crystal & case & theory & remark & smallest bond length between Si of the adsorbate and P of the surface [angstrom] & longest Cl-Si bond length in the adsorbate [angstrom] & internal Si-Si bond length of the adsorbate [angstrom] \\
\hline
SiCl2SiCl3 adsorbed on Si-terminated IrSi(011) (axes b < a < c) precovered with 10.2 P per nm² & 1.57 nm² cell & rev-vdW-DF2 & the surface itself rearranges; an adsorbed state may be short-lived & 2.27 & 2.08 & 2.34 \\